DFT results

- LaCuSi2 [No. 166]: PBEsol+SOC density of states within about 0.2 eV of the Fermi level 0.302 states/eV per atom, mean Fermi velocity 4.939 10⁵ m/s
- NbCu [No. 123]: BEEF-vdW lowest optical phonon at the zone centre (negative if imaginary) 172.4 cm⁻¹
- PbHgSSe [No. 156]: optB86b-vdW (remark: doubtful) mean electron effective mass 0.22 m_e
- MgTiNi2 [Fm-3m]: DFT-PBEsol volume 13 Å³/atom